| formula | case | method | remark | hole conductivity effective mass (directional harmonic mean) [m_e] |
|---|---|---|---|---|
| HfZrP2Br2 | two-dimensional structure, using the HfZrP2Cl2 cell parameters | DFT-PBEsol | doubtful | 0.649 |